Computed values

Formula	Space group	Method	Interband part of Im ε(ω) at a photon energy of 0.5 eV	Interband part of Im ε(ω) at a photon energy of 0.75 eV	Interband part of Im ε(ω) at a photon energy of 1 eV	Interband part of Im ε(ω) at a photon energy of 1.25 eV	Interband part of Im ε(ω) at a photon energy of 1.5 eV	Interband part of Im ε(ω) at a photon energy of 2 eV
Li$_{3}$Ba$_{2}$HgSb$_{4}$	No. 115	r²SCAN+rVV10	6.5	2.7	3.6	4.0	4.2	7.4